Computed values

crystal & case & theory & remark & (+1/-1) charge transition level above the a-HfO$_{2}$ VBM [eV] \\
\hline
interstitial hydrogen near the interface between amorphous HfO$_{2}$ and the underlying amorphous SiO$_{2}$ & within amorphous HfO$_{2}$, 1.8 Å off interface 1, attached to 1 O in charge state q = +1, to 2 Hf in charge state q = -1 & r²SCAN & one site in one model; its depth differs with its charge; the same calculation in HSE06 missed its lab check & 3.07 \\